m-HfO2 (-111) slab in vacuum (P21/c, 5 cation layers), 1 × (O → 2 F) per face per cell, cell area 44 Å² by r2SCAN+rVV10 (remark: not checked against measurements) => longitudinal surface stress along the 6.69 Å edge of the surface cell (negative if compressive) 3.08 N/m, surface stress σs perpendicular to the 6.69 Å cell vector (negative if compressive) 3.47 N/m, magnitude of the shear component of the surface stress along the 6.69 Å axis 0.42 N/m
β-Si3N4, defect pair of the O interstitial and O replacing N, charge 0, spin 1/2, on the N site with 3 Si at a mean 1.73 Å, about Cs symmetry, nucleus: N with 3 Si at 1.77 Å, 2.22 Å from the atom with the most spin by DD-PBE0 on HSE06 geometries => ¹⁴N Fermi contact hyperfine constant 20.5 MHz, ¹⁴N dipolar HFCC A_dip (A∥ = A_iso + 2A_dip) 15.7 MHz, CQ(¹⁴N) -0.59 MHz, spin density integrated over the atom's Voronoi cell 0.282 electrons
the aqueous equilibrium [MoCl(OH)3(H2O)2] ⇌ [MoCl(OH)4(H2O)]⁻ + H⁺ by ωB97M-V/C-PCM//B3LYP-D4 with no outer waters and a literature proton hydration energy (remark: the same calculation in ωB97M-V/SMD missed its lab check) => pK_a at 25 °C 5.0
Si(001)-(2×1):H surface, cell's unreacted Si-H bonds (14, held in place) around the step H* + H* → H2(g) (with one atom from each of two neighbouring top atoms that aren't dimerised (SiH-H and SiH-H); each site atom also has an outer H), cell area 2.4 nm² by PBEsol Born charges (remark: not checked against measurements; rough, from few k-points) => total IR int. of their str. modes (before step, out-of-plane E-field) 184 km/mol
bare NiSi (010) substrate (Pnma axes, b < a, c), F atom (in BF2; bonded to B; one of 2 alike) of reacted BF3 (split into BF2 (on Si) and F (on Si)), adsorbed at a surface density of 0.89 × 10¹⁴ per cm² by r2SCAN on r2SCAN+rVV10 geometries (remark: the thin slab distorts; the surface is metastable, as it has a lower form; other products may be lower) => ground-state partial charge on F from Bader analysis -0.85 e, net Bader charge of the core-ionized fluorine atom, core-hole charge included -0.06 e, increase in the adsorbate's Bader electron population with the core hole (an overestimate of the charge transfer) 0.57
gas-phase ion-pair formation e⁻ + RhCp(N2) → RhCp⁻ + N2⁺ + e⁻ by r2SCAN-D4//ωB97X-D3(BJ) (remark: not checked against measurements; a ground state's spin is unsure) => reaction threshold energy from thermochemistry at 0 K 15.99 eV
B1 MgO with 4 substitutional Be on the Mg sublattice per 16-formula-unit supercell, single quasirandom configuration, fully relaxed at zero pressure by LDA (remark: not checked against measurements) => energy ΔE relative to a phase-separated mixture of 0.75 MgO (B1) and 0.25 BeO (B4) 300.7 meV per formula unit
low quartz (SiO2), C replacing O, charge -1, C1 symmetry, atom: the defect's C, with 2 Si as neighbours by r2SCAN => on-site force constant along the stiffest axis (all other atoms fixed) 47.7 eV/Å², intermediate principal value of the onsite force-constant tensor Φii (all other atoms clamped) 12.1 eV/Å², on-site force constant along the softest direction (all other atoms fixed) 4.87 eV/Å²
decomposition of adsorbed SiCl3I to adsorbed SiCl2I and adsorbed Cl on silicon-terminated TiSi(210) (indexed with b < c < a) by harmonic transition-state theory on RPBE//rev-vdW-DF2 (remark: DFT didn't follow the whole path) => log₁₀ of the forward rate constant kf (s⁻¹) at 200 °C 6.9, log₁₀ of the forward rate constant kf (s⁻¹) at 300 °C 7.9, log₁₀ of the forward rate constant kf (s⁻¹) at 400 °C 8.6, lg(k_rev/s⁻¹) at 300 °C, site-normalised, unit coverages -3.5, base-10 logarithm of the reactive sticking coefficient at 300 °C -9.3
P21/c monoclinic ZrO2 doped with Ge on 12.5% of cation sites, dopants filling adjacent cation planes in turn, planes normal to b of the polar phase, relaxed lattice, Zr28Ge4O64 simulation cell by r2SCAN+rVV10 (remark: not checked against measurements; the monoclinic phase is strongly distorted) => minimum pseudocubic lattice parameter 5.086 angstrom, length of the middle pseudocubic axis 5.116 angstrom, longest edge of the pseudocubic cell 5.361 angstrom
monoclinic ZrO2 (P21/c), Ge replacing Zr, charge-state-specific ground-state geometry by HSE06 (remark: the supercell may bias an open shell's anisotropy; not checked against measurements) => gradient of formation energy against tensile biaxial strain, (001) plane, charge +1, p-type limit (EF at VBM) 188 meV/%, strain sensitivity of the charged-state formation energy at the VBM, q = +1, uniaxial tensile stress along [100], signed per unit tensile strain 71 meV/%
N2 adsorbed on the Mo/N-terminated (001) surface of β-Mo2N by rev-vdW-DF2 (remark: this method missed its lab check) => adsorption energy E_ads (negative = bound) -1.45 eV, E_f (vs. NH3(g), H2(g)) 0.24 eV